First-principles data

1. MnCp2 adsorbed on bare Cu(111), not dissociated, surface concentration 1.14E14 cm-2: r2SCAN+rVV10 shortest nonbonded distance from C of the adsorbed species to Cu of the substrate surface 2.84 Å